compound; symmetry; case; observed; method; remark; result
rocksalt sodium bromide; Fm-3m; under biaxial strain of -3.6% in the (001) plane; unstrained NaBr (NaCl structure, Fm-3m): band gap = 7.5 eV (approximate value); GW (G0W0 from PBE); -; calculated smallest direct gap 6.901 eV
rhombohedral copper gallium oxide; R3m; +1.5% [11-20] uniaxial strain; unstrained CuGaO2 (R-3m): density = 6.034 g/cm³ (X-ray); DFT (PBEsol); -; "lattice constant a 3.233 Å; lattice constant c 15.54 Å; density 5.784 g/cm³; mean distance to the nearest neighbour 1.897 Å; shortest distance from Ga to its first shell of neighbours 1.846 Å; longest distance from Ga to its first shell of neighbours 1.964 Å"
monoclinic C1 O8 Si2 Sn1; C2; under biaxial strain of +1.5% in the (010) plane; -; DFT (PBE); -; "longest distance from Sn to its first shell of neighbours 1.994 Å; strain normal to the (010) plane -0.760 %"
GaAlN2; P3m1; P3m1 order with 12% unlike pairs; -; DFT (PBEsol); -; energy relative to the P3m1 order with 25% unlike pairs -1.026 meV/atom
tetragonal Cu3 Ir1 Ti2 W2; I4mm; -; -; MACE-MPA-0 (machine-learned potential); without LO-TO splitting; top optical phonon 237 cm⁻¹
Zn3InPAs2; P-6m2; -; -; PET-OMAD-S (machine-learned potential); -; lowest optical phonon at the zone centre (negative if imaginary) -58.60 cm⁻¹
tetragonal ordered Sn₀.₂Si₀.₈C; I-4; under 3 GPa; -; PET-OMat-S (machine-learned potential); -; volume 11.3 Å³ per atom
S1 Se1 Zr1; -; two-dimensional structure; -; DFT (r2SCAN); -; electron affinity 5.31 eV
hexagonal Mo1 N2 V1; P6₃/mmc; -; -; revPBE; -; density of states within about 0.2 eV of the Fermi level 0.426 states/eV per atom
hexagonal Mo1 S4 Ta1; P-6m2; under biaxial strain of +3% in the (0001) plane; -; rVV10; -; density of states within about 0.2 eV of the Fermi level 0.420 states/eV per atom
rhombohedral Co1 Mn1 O3; R-3; +1.5% [0001] uniaxial strain; -; DFT (PBEsol); -; mean transverse strain -0.464 %
tetragonal K1 La1 O6 Ti2; I-42m; +1% [001] uniaxial strain; -; DFT (PBEsol); -; volume 11.8 Å³ per atom
lithium bromide; -; two-dimensional structure, in-plane strain: +1.6%, biaxial; -; PBE+D4; -; "energy relative to the unstrained cell 1.780 meV/atom; mean in-plane stress, positive in tension 0.491 N/m"
ErGa2; P6/mmm; +0.5% biaxial strain in the (10-10) plane; -; DFT (PBEsol); -; net moment 0.83 μB per atom
orthorhombic Ge1 Pb5 Sn2; Pmm2; under biaxial strain of +1% in the (001) plane; -; DFT (PBE); -; volume 39.9 Å³ per atom
tetragonal Ni6 S2 Sb1; I4mm; -; -; DFT (r2SCAN); -; density of states within about 0.2 eV of the Fermi level 0.721 states/eV per atom
orthorhombic Co2 Mo1 Ta1; Cmmm; -; -; revTPSS; -; volume 13.1 Å³ per atom
rhombohedral F12 Hf1 W1 Zr2; R-3m; -1.5% [1-100] uniaxial strain; -; PET-OMat-S (machine-learned potential); -; volume 18.8 Å³ per atom
trigonal Al1 Sc1 Te3; P3m1; -; -; r²SCAN+SOC; doubtful: it includes the strain energy of another functional's geometry; energy of formation -0.74 eV per atom
orthorhombic Ag5 Cu1 Sn2; Pmm2; (010) plane strained biaxially by -3%, remaining dimensions unchanged; -; DFT (r2SCAN); -; density of states within about 0.2 eV of the Fermi level 0.251 states/eV per atom
boron nitride; -; two-dimensional structure, in-plane strain: -0.75%, biaxial; -; DFT (LDA); -; electron affinity 1.62 eV
Ca2 Cl1 Fe1 O3; -; two-dimensional structure; -; DFT (PBE); -; work function 4.80 eV
monoclinic N3 Nb2 Ta1; C2/m; under 15 GPa; -; DFT (PBEsol); -; density of states within about 0.4 eV of the Fermi level 0.396 states/eV per atom
Mo1 Se2 Te2 Zr1; -; two-dimensional structure; -; DFT (PBE); -; energy of formation -0.62 eV per atom